{"compound": "Mg2Ni21P6", "space_group": "Fm-3m", "method": "r²SCAN", "principal EFG component V_zz at the Mg site [×10²¹ V/m²]": 0.00, "principal EFG component V_zz at the P site [×10²¹ V/m²]": 1.89, "electric field gradient asymmetry η at the phosphorus nucleus": 0.00}
{"compound": "rhombohedral Cs₂CeW₃O₁₂", "space_group": "R-3m", "method": "r²SCAN", "principal EFG component V_zz at the W site [×10²¹ V/m²]": -25.3, "electric field gradient asymmetry η at the tungsten nucleus": 0.37}
{"compound": "hexagonal Hf₄CuSnC₂", "space_group": "P-6m2", "method": "r²SCAN", "principal EFG component V_zz at the Cu site [×10²¹ V/m²]": -5.93, "electric field gradient asymmetry η at the copper nucleus": 0.00, "absolute value of eQV_zz/h at the copper nucleus [MHz]": 31.5, "highest Cu NQR frequency [MHz]": 15.8, "principal EFG component V_zz at the Sn site [×10²¹ V/m²]": -28.2, "electric field gradient asymmetry η at the tin nucleus": 0.00}
{"compound": "monoclinic Sc₃Cu₂Al₄", "space_group": "C2/m", "method": "r²SCAN", "principal EFG component V_zz at the Cu site [×10²¹ V/m²]": 3.44, "electric field gradient asymmetry η at the copper nucleus": 0.26, "absolute value of eQV_zz/h at the copper nucleus [MHz]": 18.3, "highest Cu NQR frequency [MHz]": 9.25}